Simulation summary

Q: What does DFT-r2SCAN give for Li2ZnSi (P-3m1, #164)?
A: The density of states within about 0.4 eV of the Fermi level is 0.072 states/eV per atom.

Task: estimate the DFT-PBEsol result for Ge5Si2 (Imm2, #44).
Answer: theoretical widest gap near the Fermi level 0.436 eV and theoretical gap between filled and empty levels 0.436 eV

Task: estimate the DFT-HSE06 result for PtAg3(11-20) surface (R-3m, #166) (4.2 Å film) (remark: doubtful: it includes the strain energy of another functional's geometry).
Answer: surface energy 1.22 J/m2

Q: What does DFT-r2SCAN give for Zr substituting for Hf in HfMn2Ga5 (C2/m) (1 in 4)?
A: The density of states within about 0.4 eV of the Fermi level is 0.342 states/eV per atom, the spin polarisation near the Fermi level is -15.37 %, the net spin moment of the cell is 23.98 μB and the largest spin moment on one atom is 3.283 μB.

Q: What does DFT-PBEsol give for a neutral tellurium monovacancy (VTe) (site 1 of 3) in a sheet of ordered W0.5Mo0.5Se0.5Te1.5 (36-atom cell) (remark: doubtful)?
A: The ionization energy is 5.04 eV.

Task: estimate the DFT-r2SCAN result for the (11-20) surface of PtAuAg2 (P-6m2) (8.4 Å film).
Answer: density of states within about 0.2 eV of the Fermi level 0.512 states/eV per atom

Task: estimate the DFT (LDA) result for Nb4Ru5Ni(1 1 0) surface (C2/m, #12) (8.0 Å film).
Answer: density of states within about 0.2 eV of the Fermi level 0.894 states/eV per atom

Q: What does DFT-r2SCAN give for HfV2P (Cmcm, #63)?
A: The density of states within about 0.2 eV of the Fermi level is 0.451 states/eV per atom.

Task: estimate the OFR2 result for copper substituting for gallium (CuGa) in CoGaSn (F-43m, #216) (1 in 8).
Answer: density of states within about 0.4 eV of the Fermi level 0.689 states/eV per atom

Q: What does DFT-PBEsol give for CaAgAuSiS4 (C2)?
A: The hole mass (harmonic mean over directions) is 0.366 m_e and the median energy of the optical transitions is 5.093 eV.

Q: What does PBEsol+DMFT give for TaCo2B4(0 0 1) surface (Immm, #71) (6.2 Å film)?
A: The largest lasting moment of a d shell in the paramagnet is 0.377 μB, the largest instantaneous moment of a d shell is 1.480 μB and the mass enhancement of the quasiparticles is 1.551.

Q: What does DFT-r2SCAN give for MgNi4Ga3(10-10) surface (R-3m, #166) (3.6 Å film)?
A: The mean distance to the nearest neighbour is 2.364 Å, the distance between the film's outermost nuclei is 3.402 Å and the shortest distance between two atoms is 2.278 Å.